DFT results

[PBEsol] TiRuRhAl (P4mm): ΔHf = -0.90 eV/atom